Computed values

When CsRbFe4As4 (Cmmm, orthorhombic) (-3.6% equibiaxial strain in (100)) is calculated with PBE, the longest distance from Cs to its first shell of neighbours is 3.727 Å and the strain normal to the (100) plane is 2.071 %.
When Cs2TeSe2 (Cmc21) (+0.8% uniaxial strain along [010]) is calculated with PBE, the longest distance from Cs to its first shell of neighbours is 4.254 Å and the mean transverse strain is -0.244 %.